optB88-vdW//r²SCAN+rVV10 run on bare (110) face of tungsten, butylphosphonic acid adsorbed, 1.13 nm² cell (remark: not checked against measurements) finished: E_ads of the molecule (negative = bound) = -1.84 eV
ωB97M-V/SMD//B3LYP-D4 run on second intermediate in the aqueous cleavage of the Si-O bond of SiF3-OSi(OH)3 (a cluster model of SiO2) by water (helped by H2PO4⁻), 3 further explicit waters, etchant at 1 mol/L, associative path; at this point: adduct finished: Si-O WBO (bond to leaving group) = 0.67, net atomic charge of the silicon centre from intrinsic atomic orbitals = 2.00 e, intrinsic atomic orbital (IAO) charge of the departing oxygen = -1.03 e
ωB97M-V//ωB97X-D3(BJ) run on gaseous Ru(dmpd)⁻, anion of: (2,4-dimethylpentadienyl)ruthenium finished: spin multiplicity of the ground state = 3
ωB97M-V/SMD//B3LYP-D4 with 12 explicit outer waters run on aqueous half-reaction [MoOF2(OH)2]⁻ + H2O + e⁻ ⇌ [MoF2(OH)4]²⁻ (remark: the method's mean absolute error on like measurements is 0.19 V) finished: standard potential E° vs. SHE = -0.65 V
r²SCAN with semicore states run on amorphous In-Ga-Zn oxide (In:Ga:Zn = 1:1:2), O atom (bonded to 4 Zn at 1.93 to 2.11 Å), defect-free, quenched sample 1 (remark: such values missed their lab check; a learned potential made the glass) finished: ¹⁷O NMR quadrupolar coupling parameter C_Q = 2.09 MHz
harmonic transition-state theory on optB88-vdW//rev-vdW-DF2 run on transformation of surface-bound Mo(NH)I₂ into surface-bound Mo(HI)NI on the Mo/N-terminated (001) facet of β-phase Mo₂N (remark: the same calculation in rev-vdW-DF2 missed its lab check on barriers; the program warned about an electronic state; only an estimate, as no saddle converged; a reactant or product has no intact minimum) finished: base-10 logarithm of the forward reaction rate constant in s⁻¹ at 200 °C = -12.1, base-10 logarithm of the forward reaction rate constant in s⁻¹ at 300 °C = -7.6, base-10 logarithm of the forward reaction rate constant in s⁻¹ at 400 °C = -4.5
r²SCAN + Landauer transport run on fcc Ir(111) / D023 Al3Zr(114) junction, listed from the bottom up, matched at 28:3 surface cells, strained by up to 1.4%, each crystal's close-packed rows turned from the last one's by 13° (remark: this method missed its lab check on sharp joins of pure metals; an idealized interface) finished: ASR (area-specific resistance) = 1.95 fΩ m², average reflection probability R for electrons incident from the lower Ir side = 85.1 %, ⟨R⟩ from the top Al₃Zr side = 25.5 %, specific Landauer conductance (per unit area) = 0.2838 ×10¹⁵ S/m²
ωB97M-V/C-PCM//B3LYP-D4 run on aqueous Si–N cleavage of the Si(NH₂)₃-NHSiH₃ cluster model of SiN_x with water as the reactant and H₃PO₄ as the promoter, 3 further explicit waters, etchant at 1 mol/L, associative path (remark: this method missed its lab check) finished: Gibbs free energy of TS5 (H transfer) relative to the separated reactants at 25 °C = -7.4 kJ mol⁻¹, free-energy difference at 25 °C (fifth intermediate, an adduct, minus separated reactants) = -28.9 kJ mol⁻¹, ΔG(isolated reactants → TS6) at 25 °C with the Si-N bond breaking in TS6 = -7.4 kJ mol⁻¹, free energy of the product complex with respect to the isolated reactants at 25 °C = -101.6 kJ mol⁻¹
HSE06 ΔSCF on r²SCAN+rVV10 geometries run on unfunctionalized (101̄0) face of ZnO in the wurtzite structure, Mo atom (in ClMoO2; bonded to 2 O and Cl, and to 2 O of the surface) of the adsorbed product of the step MoO2Cl2 → MoO2Cl* + Cl*, coverage 0.75 per nm² (remark: its lab check passed, but had no case like this; its calibration, in a metal, may not carry over; the product may have lower forms; less sure, as electrons probably drifted into a level that the hole pulls down; functionals disagree widely; less sure for a transition metal in a compound) finished: Mo 3d5/2 binding energy (referenced to the vacuum level of the adsorbate-free surface, calibrated to one measured line) = 238.52 eV
a collision-limit estimate on PBE0-D3(BJ) run on the gas-phase reaction [In(OtBu)]2 → 2 In(OtBu) (remark: not checked against measurements) finished: log₁₀ of the upper-bound high-pressure-limit rate coefficient in s⁻¹ at 200 °C = 4.5, log₁₀ of the upper-bound high-pressure-limit rate coefficient in s⁻¹ at 300 °C = 7.2, log₁₀ of the upper-bound high-pressure-limit rate coefficient in s⁻¹ at 400 °C = 9.0
r²SCAN+rVV10 run on amorphous HfO₂ with 6.7 OH/nm², (cyclopentadienyl)tris(dimethylamido)hafnium adsorbed on a full inhibitor layer of butanethiol (bound by BuSH + OH* → C4H9S* + H2O; 3.3 per nm²), less one molecule per cell,, 1.19 nm² cell (remark: not checked against measurements; one patch of a glass that a learned potential made) finished: E_ads of the molecule (negative = bound) = -0.78 eV
r²SCAN run on amorphous InGaZnO4 (cooled at 270 K/ps), O atom (neighbours Ga at 1.78 Å (which has 4 O), Ga at 1.95 Å (5 O), Ga at 1.96 Å (5 O)), defect-free, quenched sample 7 (remark: not checked against measurements; a learned potential made the glass) finished: O 1s XPS binding energy shift (initial-state approximation) referenced to the mean of all O sites in the defect-free film = -0.42 eV
ωB97M-V/C-PCM//B3LYP-D4 run on the aqueous cleavage of the Si-N bond of SiCl(OH)2-NHSiH3 (a cluster model of nitride with leftover Cl) by water (helped by H3PO4), 3 further explicit waters, etchant at 1 mol/L, associative path (remark: this method missed its lab check) finished: free energy of the product complex with respect to the isolated reactants at 25 °C = -20.1 kJ mol⁻¹
r²SCAN run on polar orthorhombic (Pca21) ZrO2 with Y on 6.25% of the cation sites and compensating vacancies on 1.56% of the O sites, (111) film at -2% biaxial strain, one quasi-random Zr30Y2O63 cell, single domain, axis 1 the long one and 3 along the polarization as counted from fluorite (remark: not checked against measurements) finished: C44 = 81 GPa, C55 = 78 GPa, C66 = 114 GPa
r²SCAN run on amorphous In-Ga-Zn-O (In:Ga:Zn = 2:3:1), O atom (bonded to 3 Ga; 2.53 Å from the defect) at an O vacancy holding one H (charge -1; as H on metal; the missing O was bonded to 1 In and 2 Ga; nearest metals Ga at 1.6 Å, Ga at 2.2 Å, In at 2.5 Å, Ga at 2.7 Å and Ga at 3.5 Å) (remark: such values missed their lab check; a learned potential made the glass; it may ionize in a larger cell; metals trap two of the electrons, and in HSE06 such forms are almost never as stable as charge +1) finished: ¹⁷O NMR quadrupolar coupling parameter C_Q = 4.52 MHz, ηQ = 0.55
HSE06 (partly with r²SCAN force constants) + T-matrix and Boltzmann transport run on Si-I, point defect Pb_Si, neutral, 1e20 defects/cm³ (remark: the same calculation in r2SCAN missed its lab check) finished: phonon thermal conductivity at 200 K = 79.9 W/m-K, phonon thermal conductivity at 400 K = 51.2 W/m-K, phonon thermal conductivity at 600 K = 38.2 W/m-K